Simulation summary

o-HfO2 (Pca21, No. 29), Lu_Hf, spin state with total moment 1 μB for defect charge 0 and 0 μB for defect charge -1 by HISS + one-dimensional multiphonon theory with HSE06 coupling (remark: the same atoms are lower as another defect; the carrier changes its orbital on the way; from an extrapolated curve; near or past the s-wave limit, so it only shows fast capture; such values missed their lab check badly, and real capture can be far faster) -> direct nonradiative multiphonon hole capture cross section at room temperature, initial charge state -1 2.8e-13 cm²
diamond cubic Si, Sn_Si-V_Si, spin state with total moment 1 μB for defect charge +1 and 2 μB for defect charge 0 by r2SCAN + one-dimensional multiphonon theory with HSE06 coupling (remark: it has rearranged away from the named sites; the spin is unsure; depends on the cell's size; other routes probably dominate; such values missed their lab check badly, and real capture can be far faster) -> direct nonradiative multiphonon hole capture cross section at room temperature, initial charge state 0 2.4e-15 cm²
4H-SiC (P63mc, No. 186), N_i, spin state with total moment 1 μB for defect charge +2 and 0 μB for defect charge +1 by HISS + one-dimensional multiphonon theory with HSE06 coupling (remark: such values missed their lab check badly, and real capture can be far faster) -> direct nonradiative multiphonon hole capture cross section at room temperature, initial charge state +1 4.1e-18 cm²
wurtzite GaN (P63mc, No. 186), Sc_Ga-V_Ga, spin state with total moment 2 μB for defect charge -1 and 1 μB for defect charge -2 by r2SCAN + one-dimensional multiphonon theory with HSE06 coupling (remark: such values missed their lab check badly, and real capture can be far faster) -> direct multiphonon-emission cross section for conduction-band electron capture at room temperature, q = -1 2.2e-21 cm²
InGaZnO4 (P2/m), Mn on Ga's site, with its cations ordered, net spin 4 μB at charge 0 and 5 μB at charge -1 by DD-r2SCAN + one-dimensional multiphonon theory with HSE06 coupling (remark: such values missed their lab check badly, and real capture can be far faster) -> direct multiphonon-emission cross section for conduction-band electron capture at room temperature, q = 0 1.8e-16 cm²
β-Si3N4, O_N, N site, CN = 3 (Si), d_avg = 1.73 Å, M = 0 μB (q = +1), 1 μB (q = 0) by r2SCAN + one-dimensional multiphonon theory with HSE06 coupling (remark: one charge is never the lowest (negative U); one vibration describes it poorly; such values missed their lab check badly, and real capture can be far faster) -> direct nonradiative multiphonon hole capture cross section at room temperature, initial charge state 0 8.5e-19 cm²